First-principles data

DFT-r2SCAN gives PtZr8P4Se8 (R-3m, rhombohedral) a magnetic moment of 0.00 μB per atom.

r2SCAN+rVV10 gives the (001) face of Y2NiSb2 (I-42d, tetragonal) (non-spin-polarized) a surface energy of 1.13 J/m².

r2SCAN+rVV10 predicts that KBiWMoO8 (C2, monoclinic) has a volume of 14.2 Å³ per atom.

DFT-HSE06 predicts that Ba3CrNb32O56 (P1) has a calculated band gap of 0.87 eV.